orthorhombic Bi1 O2 Se1 Y1 (Cmcm) was studied in DFT-HSE06, where its theoretical band gap E_g equals 2.27 eV.
Within HISS+SOC, triclinic C24H15NF6O8S8 (P-1) is found to have a theoretical band gap E_g of 0.73 eV.
Within DFT-r2SCAN, CrCo3S4 (P-43m) (+1% biaxial strain in the (001) plane) is found to have a theoretical band gap E_g of 0.00 eV.
Within DFT-PBEsol, rhombohedral As1 Fe2 I1 (R3m) is found to have a theoretical band gap E_g of 0.00 eV.
Within DFT-HSE06, Fe2Ni (P-3m1) is found to have a theoretical band gap E_g of 0.00 eV.
monoclinic C3H6S (P21/c) was studied in HSE06+D3(BJ), where its theoretical band gap E_g equals 3.06 eV.
tetragonal Hf1 Sb1 V1 (I4/mmm) (+0.5% biaxial strain in the (110) plane) was studied in PBEsol+DMFT, where its theoretical band gap E_g equals 0.00 eV.
orthorhombic Re1 S8 W1 Zr2 (Pmm2) (+4.5% shear strain between [100] and [001]) was studied in DFT-HSE06, where its theoretical band gap E_g equals 0.00 eV.
Ruddlesden–Popper K3Cd2F7 (I4/mmm) was studied in DFT-HSE06, where its theoretical band gap E_g equals 5.35 eV.
MgCdS2 (Pmn21) was studied in DFT-HSE06, where its theoretical band gap E_g equals 3.10 eV.
triclinic C6H6In2I2Se4 (P-1) (at 1 GPa) was studied in HSE06+D3, where its theoretical band gap E_g equals 3.36 eV.
rhombohedral Se1 Te2 (R3m) (-1.2% biaxial strain in the (0001) plane) was studied in rMGGAC, where its theoretical band gap E_g equals 0.93 eV.
tetragonal Ag2 Ba1 Ca1 F2 Te2 (P4mm) was studied in GW (G₀W₀@PBEsol), where its theoretical band gap E_g equals 2.18 eV.
tetragonal Cu1 Ni3 Pt4 (I4/mmm) was studied in DFT-r2SCAN, where its theoretical band gap E_g equals 0.00 eV.
rhombohedral In2 Li3 (R-3m) (+1% biaxial strain in the (0001) plane) was studied in DFT-PBEsol, where its theoretical band gap E_g equals 0.00 eV.
tetragonal Al1 Ni12 P3 (P4/mmm) (at 12 GPa) was studied in DFT-r2SCAN, where its theoretical band gap E_g equals 0.00 eV.